Compound, Space group, System, Functional, Result, observed
lanthanum magnesium silicide (La₂MgSi₂), No. 127, -, GGA-PBEsol, mass per unit volume 4.86 g/cm³; density of states at the Fermi level 0.45 per eV per atom, -
gallium monoselenide, No. 160, -, "a calculation of effective masses (r2SCAN on HSE06's structure, without spin-orbit coupling)", average effective mass of holes 0.86 m_e; electron DOS mass 0.20 m_e; smallest principal value of the conduction-band effective mass tensor 0.16 m_e; heaviest principal electron mass 0.35 m_e; CB to CB+1 separation ΔE at the CBM k-point 1.20 eV; hole density-of-states effective mass 2.76 m_e, "GaSe (phase not stated): hole mass 0.5 m_e (density-of-states, approximate value, p-type, Hall constant), electron mass 0.5 m_e (in the basal plane, indirect-gap conduction band minimum)"
chalcopyrite zinc silicon diarsenide, -, -, r2SCAN+D4, minimum VB1–VB2 splitting over states near the VBM 0.06 eV; hole effective mass in the lightest direction 0.29 m_e; highest hole effective mass in any crystal direction 0.40 m_e; separation ΔE between the top valence band and the next lower band at the hole band edge 0.14 eV; larger of the average electron and hole effective masses 0.35 m_e; electron–hole directional contrast 2.4, -
Sc2RhIr, Fm-3m, -, r²SCAN, magnetic moment per atom 0.0 μB/atom, -
lead titanium sulfide (PbTiS₃), No. 62, -, HSE, computed lowest direct bandgap 1.25 eV; computed band gap with SOC 1.23 eV, -
vanadium(III) oxyfluoride, No. 31, -, r2SCAN+U, computed lowest direct bandgap 0.84 eV, -
niobium indium carbide (Nb₂In₇C), No. 164, "wavelength: 633, thickness: 10", "PBEsol, from the optical spectrum", plasma frequency ω_p of the free electrons 5.42 eV, -
sodium rhodium fluoride (Na₃RhF₆), No. 225, -, r2SCAN+rVV10, atomic volume 14 Å³/atom, -
strontium mercury rhenium oxide (Sr₆HgRe₁₂O₄₈), No. 16, -, r²SCAN, magnetic moment per atom 0.0 μB/atom, -
potassium magnesium chloride (K₂MgCl₄), No. 4, -, "r2SCAN, of the electrons alone, at long wavelengths", optical index n 1.505; optical anisotropy Δn 0.006, -
H₄InKO₄, No. 5, -, HSE, computed lowest direct bandgap 5.23 eV, -
dolomite-type C₂CdMgO₆, -, -, r²SCAN, formation energy per atom -1.9 eV per atom, -
TaNb2Te2, I4/mmm, -, r2SCAN+rVV10, mass per unit volume 9.20 g/cm³; energy above the lowest-energy combination of other phases 20 meV atom⁻¹; cohesive energy 5.77 eV per atom; density of states at the Fermi level 0.46 per eV per atom, -
yttrium indium nitride (Y₃InN), No. 221, -, r²SCAN, mass per unit volume 5.90 g/cm³; energy above the lowest-energy combination of other phases -98 meV atom⁻¹; cohesive energy 5.09 eV per atom; density of states at the Fermi level 0.40 per eV per atom, -
lithium barium phosphide (LiBaP), No. 194, -, r2SCAN+rVV10, atomic volume 25 Å³/atom, -
Li2AuSn, F-43m, -, isotropic Eliashberg theory in PBEsol, superconducting transition temperature from isotropic Eliashberg theory 0.2 K, -